Calculated properties

| Formula | Symmetry | Theory | Lowest optical phonon at the zone centre (negative if imaginary) [cm⁻¹] | Resistivity from phonons at 300 K (in the basal plane) [μΩ cm] | Resistivity from phonons at 300 K (along c) [μΩ cm] | Electron-phonon coupling constant λ | Electrons' mean free path at 300 K [nm] |
|---|---|---|---|---|---|---|---|
| SrAu2GaSn | I-4m2 | PBEsol | 43.36 | 17.72 | 32.80 | 0.616 | 6.327 |